wurtzite aluminium nitride (space group #186), Tc at the Al position, total magnetic moment 0 μB for q = 0 and 1 μB for q = -1, metastable configuration at q = -1 by HISS (remark: such values missed their lab check) => vertical emission energy for radiative electron capture at charge state 0 1.07 eV, vertical photoionization energy for electron emission from charge state -1 2.76 eV, vertical emission energy for radiative hole capture at charge state -1 3.86 eV, vertical valence-band-to-defect transition energy, initial charge 0 5.55 eV
subsurface H_i beneath Si/Ti-terminated TiSi(210), axes b < c < a, 1.0 H atoms/nm², most stable site up to 2.15 Å deep by BEEF-vdW on rescaled rev-vdW-DF2 geometries (remark: the same calculation in rev-vdW-DF2 missed its lab check on pure metals) => absorption energy of H relative to ½ H2(g) (negative = exothermic) 0.05 eV, energy referenced to hydrogen adsorbed on the surface 0.14 eV
the reaction CH2* → CH* + H* on Al-terminated D023-ZrAl3(110) by optB88-vdW//rev-vdW-DF2 (remark: not checked against measurements) => reaction energy E_rxn, non-interacting separate adsorbates 0.40 eV
NbC (space group Fm-3m), Zn on C's site by PBEsol on r2SCAN geometries (remark: not checked against measurements; the ideal crystal is unstable in this method) => solution energy of Zn relative to bulk Zn and diamond 3.12 eV
Fe monomer on bare InP(110), with any surface reaction taken into account by rev-vdW-DF2 (remark: the same calculation in r2SCAN+rVV10 missed its lab check; an atom lies within the surface; it reacts with the surface, and a lower structure may well be missing) => adatom adsorption energy vs. free atom, sign chosen so that positive means bound 3.89 eV
S solute at the (20-21)[1-210] symmetrical tilt grain boundary in hcp Ru, site of lowest segregation energy, one solute atom per 0.72 nm² by r2SCAN meta-GGA => closest S-Ru separation at the solute atom 2.41 Å, QTAIM charge of the S solute -0.63 e, Voronoi polyhedral volume of the S solute atom 13.5 Å^3
monoclinic hafnium(IV) oxide (space group #14), C at the O position neighboring Sn at the Hf position, 3-coordinate O site, mean O–Hf bond length 2.08 Å, spin-only moments 2 μB (charge 0) and 1 μB (charge -1), charge -1 in a higher-lying local minimum by HSE06 hybrid DFT (remark: one charge is never the lowest (negative U); the spin is unsure; such barriers missed their lab check, and real ones can be far lower) => classical electron capture barrier at charge 0 from the configuration coordinate diagram 0.53 eV, nonradiative electron capture barrier in the Marcus approximation, charge state 0 before capture 0.55 eV
amorphous indium zinc oxide with an atomic In:Zn ratio of 1:5, Zn atom (with a share of the trapped electrons; neighbours O at 2.05, 2.08 and 2.34 Å; H at 2.16 Å; nearest metal Zn at 2.52 Å; 1.7 Å from the defect) at an O vacancy holding one H (charge -1; as H on metal; the missing O was bonded to 1 In and 3 Zn; nearest metals Zn at 1.7 Å, Zn at 1.9 Å, In at 2.1 Å, Zn at 2.6 Å and Zn at 2.9 Å) by HSE06 on r2SCAN geometries (remark: such values missed their lab check; a learned potential made the glass; it may ionize in a larger cell; metals trap two of the electrons, and in HSE06 such forms are almost never as stable as charge +1; the sign means little, as η is near 1) => nuclear quadrupole coupling constant C_Q of ⁶⁷Zn -20.8 MHz, electric field gradient asymmetry parameter 0.83